DFT results

detailed balance with unit sticking on optB88-vdW//rev-vdW-DF2 predicts that SiH4 surface species on a TaSi2(10-12) slab with silicon termination (remark: the same calculation in rev-vdW-DF2 missed its lab check on binding energies; some starts fell apart, so it may be short-lived) has a log10(kd/s⁻¹) for desorption at 200 °C of 9.6, a log10(kd/s⁻¹) for desorption at 300 °C of 10.8 and a log10(kd/s⁻¹) for desorption at 400 °C of 11.5.
detailed balance with unit sticking on RPBE//rev-vdW-DF2 gives CH3CCH/Ir(111) (remark: the same calculation in rev-vdW-DF2 missed its lab check on binding energies) a log10(kd/s⁻¹) for desorption at 200 °C of -3.9, a log10(kd/s⁻¹) for desorption at 300 °C of -0.2 and a log10(kd/s⁻¹) for desorption at 400 °C of 2.4.
detailed balance with unit sticking on optB88-vdW//rev-vdW-DF2 gives CpH adsorbed on Si-terminated CoSi2(111) (remark: the same calculation in rev-vdW-DF2 missed its lab check on binding energies) a log10(kd/s⁻¹) for desorption at 200 °C of 9.2, a log10(kd/s⁻¹) for desorption at 300 °C of 10.8 and a log10(kd/s⁻¹) for desorption at 400 °C of 11.9.
detailed balance with unit sticking on rev-vdW-DF2 gives WO2I2 adsorbed on Si-terminated tetragonal WSi2(112) (remark: this method missed its lab check on binding energies; the surface itself rearranges; some starts fell apart, so it may be short-lived) a log10(kd/s⁻¹) for desorption at 200 °C of -14.2, a log10(kd/s⁻¹) for desorption at 300 °C of -8.6 and a log10(kd/s⁻¹) for desorption at 400 °C of -4.6.
detailed balance with unit sticking on rev-vdW-DF2 predicts that MoCl5 surface species on a Mo5Si3(110) slab with silicon termination (remark: this method missed its lab check on binding energies) has a log10(kd/s⁻¹) for desorption at 200 °C of -21.5, a log10(kd/s⁻¹) for desorption at 300 °C of -14.4 and a log10(kd/s⁻¹) for desorption at 400 °C of -9.5.
detailed balance with unit sticking on rev-vdW-DF2 predicts that the HCN adsorbate on the N/Ti-terminated TiN(100) facet (remark: this method missed its lab check on binding energies) has a log10(kd/s⁻¹) for desorption at 200 °C of 10.0, a log10(kd/s⁻¹) for desorption at 300 °C of 11.1 and a log10(kd/s⁻¹) for desorption at 400 °C of 11.9.
detailed balance with unit sticking on optB88-vdW//rev-vdW-DF2 predicts that SiH3CH3 adsorbed on Si-terminated Mo3Si(110) (remark: the same calculation in rev-vdW-DF2 missed its lab check on binding energies) has a log10(kd/s⁻¹) for desorption at 200 °C of 3.4, a log10(kd/s⁻¹) for desorption at 300 °C of 5.7 and a log10(kd/s⁻¹) for desorption at 400 °C of 7.3.
detailed balance with unit sticking on r²SCAN+rVV10//rev-vdW-DF2 predicts that CF2O/Mo(110) (remark: the same calculation in rev-vdW-DF2 missed its lab check on binding energies; some starts fell apart, so it may be short-lived) has a log10(kd/s⁻¹) for desorption at 200 °C of -0.9, a log10(kd/s⁻¹) for desorption at 300 °C of 2.2 and a log10(kd/s⁻¹) for desorption at 400 °C of 4.3.
detailed balance with unit sticking on rev-vdW-DF2 predicts that RuF5 adsorbed on Al-terminated RuAl(100) (remark: this method missed its lab check on binding energies) has a log10(kd/s⁻¹) for desorption at 200 °C of -75.6, a log10(kd/s⁻¹) for desorption at 300 °C of -59.2 and a log10(kd/s⁻¹) for desorption at 400 °C of -47.7.
detailed balance with unit sticking on r²SCAN+rVV10//rev-vdW-DF2 predicts that H2O/Pt(111) (remark: the same calculation in rev-vdW-DF2 missed its lab check on binding energies) has a log10(kd/s⁻¹) for desorption at 200 °C of 9.5, a log10(kd/s⁻¹) for desorption at 300 °C of 10.3 and a log10(kd/s⁻¹) for desorption at 400 °C of 10.8.
detailed balance with unit sticking on rev-vdW-DF2 predicts that CH2CHOH/Ni(111) (remark: this method missed its lab check on binding energies) has a log10(kd/s⁻¹) for desorption at 200 °C of 5.9, a log10(kd/s⁻¹) for desorption at 300 °C of 7.8 and a log10(kd/s⁻¹) for desorption at 400 °C of 9.2.
detailed balance with unit sticking on RPBE//rev-vdW-DF2 predicts that atomic F adsorbed on Si-terminated ZrSi2(021) (axes c < a < b) (remark: the same calculation in rev-vdW-DF2 missed its lab check on binding energies) has a log10(kd/s⁻¹) for desorption at 200 °C of -36.5, a log10(kd/s⁻¹) for desorption at 300 °C of -27.6 and a log10(kd/s⁻¹) for desorption at 400 °C of -21.3.
detailed balance with unit sticking on RPBE//rev-vdW-DF2 predicts that CH3CHCCCH2 adsorbed on Ru/Si-terminated CsCl-type RuSi(110) (remark: the same calculation in rev-vdW-DF2 missed its lab check on binding energies) has a log10(kd/s⁻¹) for desorption at 200 °C of 10.0, a log10(kd/s⁻¹) for desorption at 300 °C of 11.7 and a log10(kd/s⁻¹) for desorption at 400 °C of 12.8.
detailed balance with unit sticking on r²SCAN+rVV10//rev-vdW-DF2 predicts that SiH2I2 surface species on a NbSi2(10-12) slab with silicon termination (remark: the same calculation in rev-vdW-DF2 missed its lab check on binding energies; an adsorbate has partly split; some starts fell apart, so it may be short-lived) has a log10(kd/s⁻¹) for desorption at 200 °C of 0.4, a log10(kd/s⁻¹) for desorption at 300 °C of 3.2 and a log10(kd/s⁻¹) for desorption at 400 °C of 5.1.
detailed balance with unit sticking on r²SCAN+rVV10//rev-vdW-DF2 gives CO on the Si-terminated (111) surface of C54-phase TiSi2 (remark: the same calculation in rev-vdW-DF2 missed its lab check on binding energies) a log10(kd/s⁻¹) for desorption at 200 °C of 1.9, a log10(kd/s⁻¹) for desorption at 300 °C of 4.3 and a log10(kd/s⁻¹) for desorption at 400 °C of 5.9.
detailed balance with unit sticking on rev-vdW-DF2 gives Ru(C6H6)(chd) adsorbed on Ru(0001) (chd: 1,3-cyclohexadiene) (remark: this method missed its lab check on binding energies) a log10(kd/s⁻¹) for desorption at 200 °C of -1.1, a log10(kd/s⁻¹) for desorption at 300 °C of 2.1 and a log10(kd/s⁻¹) for desorption at 400 °C of 4.3.
detailed balance with unit sticking on RPBE//rev-vdW-DF2 predicts that NiF2 adsorbed on Ni/Si-terminated NiSi(010) (axes b < a < c) (remark: the same calculation in rev-vdW-DF2 missed its lab check on binding energies; some starts fell apart, so it may be short-lived) has a log10(kd/s⁻¹) for desorption at 200 °C of -7.3, a log10(kd/s⁻¹) for desorption at 300 °C of -3.1 and a log10(kd/s⁻¹) for desorption at 400 °C of -0.2.
detailed balance with unit sticking on RPBE//rev-vdW-DF2 gives AlH3(N(CH3)3) adsorbed on W(110) (remark: the same calculation in rev-vdW-DF2 missed its lab check on binding energies) a log10(kd/s⁻¹) for desorption at 200 °C of -12.6, a log10(kd/s⁻¹) for desorption at 300 °C of -7.3 and a log10(kd/s⁻¹) for desorption at 400 °C of -3.7.
detailed balance with unit sticking on RPBE//rev-vdW-DF2 gives the AlH(CH3)2 adsorbate on the Al/Co-terminated CoAl(110) facet (remark: the same calculation in rev-vdW-DF2 missed its lab check on binding energies; some starts fell apart, so it may be short-lived) a log10(kd/s⁻¹) for desorption at 200 °C of -1.8, a log10(kd/s⁻¹) for desorption at 300 °C of 1.4 and a log10(kd/s⁻¹) for desorption at 400 °C of 3.6.
detailed balance with unit sticking on optB88-vdW//rev-vdW-DF2 gives SiH3F adsorbed at the Si-terminated (011) face of MnP-structured RhSi, with axes b < a < c (remark: the same calculation in rev-vdW-DF2 missed its lab check on binding energies; some starts fell apart, so it may be short-lived) a log10(kd/s⁻¹) for desorption at 200 °C of 10.7, a log10(kd/s⁻¹) for desorption at 300 °C of 11.7 and a log10(kd/s⁻¹) for desorption at 400 °C of 12.3.
detailed balance with unit sticking on rev-vdW-DF2 gives SiI4/t-MoSi2(112) (Si-terminated) (remark: this method missed its lab check on binding energies; an adsorbate has partly split; some starts fell apart, so it may be short-lived) a log10(kd/s⁻¹) for desorption at 200 °C of -5.3, a log10(kd/s⁻¹) for desorption at 300 °C of -1.6 and a log10(kd/s⁻¹) for desorption at 400 °C of 1.0.
detailed balance with unit sticking on RPBE//rev-vdW-DF2 gives SiO adsorbed on Ni-terminated δ-Ni2Si(100) (axes b < a < c) (remark: the same calculation in rev-vdW-DF2 missed its lab check on binding energies) a log10(kd/s⁻¹) for desorption at 200 °C of -2.3, a log10(kd/s⁻¹) for desorption at 300 °C of 0.9 and a log10(kd/s⁻¹) for desorption at 400 °C of 3.2.
detailed balance with unit sticking on RPBE//rev-vdW-DF2 gives CH3Cl(ads) on the mixed Sc–Si termination of ScSi(010) (unit cell edges c < a < b) (remark: the same calculation in rev-vdW-DF2 missed its lab check on binding energies; the program warned about an electronic state) a log10(kd/s⁻¹) for desorption at 200 °C of 13.8, a log10(kd/s⁻¹) for desorption at 300 °C of 13.9 and a log10(kd/s⁻¹) for desorption at 400 °C of 13.9.
detailed balance with unit sticking on rev-vdW-DF2 predicts that Al(CH3)2Cp adsorbed on Al/Ni-terminated NiAl(110) (remark: this method missed its lab check on binding energies) has a log10(kd/s⁻¹) for desorption at 200 °C of 6.0, a log10(kd/s⁻¹) for desorption at 300 °C of 8.3 and a log10(kd/s⁻¹) for desorption at 400 °C of 9.8.